First-principles data

| crystal | space group | case | functional | result |
|---|---|---|---|---|
| monoclinic TiSeS₄ | P2/m, No. 10 | -1.2% biaxial strain parallel to (100) | r2SCAN+D3(BJ) | volume 19.9 Å³ per atom |
| Sn8Si7C | R3m | - | MACE-MPA-0 (machine-learned potential) | bulk modulus 67 GPa |
| monoclinic MgMn₂Hg₂Te₅ | Cm, No. 8 | ferromagnetic | DFT-HSE06 | net magnetic moment 1.00 μB per atom |
| Hf2RhHg3 | P4mm | - | OFR2 | formation energy -0.23 eV per atom |
| monoclinic C₂Cl₆Zn | P2₁/c, No. 14 | at 2 gigapascals | r2SCAN+D3(BJ) | computed smallest direct gap 3.664 eV |
| trigonal SrY₂S₃ | P3̄m1, No. 164 | initialized in form 1 of P3̄m1 | DFT-PBEsol | density of states within about 0.4 eV of the Fermi level 0.341 states/eV per atom |
| hexagonal YRu₃AlSn | P6₃/mmc, No. 194 | +3.6% biaxial strain parallel to (0001) | MACE-MPA-0 (machine-learned potential) | energy relative to the unstrained cell 20.62 meV/atom; mean in-plane stress, positive in tension 4.686 GPa |
| orthorhombic Ga₄AlSb₂As₃ | Imm2, No. 44 | - | PET-MAD-S 1.6 (machine-learned potential) | bulk modulus 58 GPa |